Computed values

| Formula | System | Functional | Remark | log10(R_Ru(0001)/R_SiOCH) for uptake at 250 °C | log10(R_Ru(0001)/R_SiOCH) for uptake at 350 °C |
|---|---|---|---|---|---|
| clean Ru(0001) vs. SiOCH modelled as methylated a-SiO2 with 2.8 Si-CH3/nm² and 1.4 OH/nm² | initial uptake of bis(ethylcyclopentadienyl)ruthenium after the inhibitor chlorotrimethylsilane (100 Pa; a full layer wherever it stays), gas-phase precursor at a pressure of 10 Pa | transition-state theory on r²SCAN+rVV10 (no better than guessing on published processes) | this method missed its lab check on sticking probabilities; first steps on ideal surfaces, not a film's selectivity; one patch of a glass that a learned potential made; the slab may have a lower form; this approach missed its lab check on selectivity; uptake on Ru(0001) may be too high; uptake on SiOCH may be too high | 18.6 | 15.6 |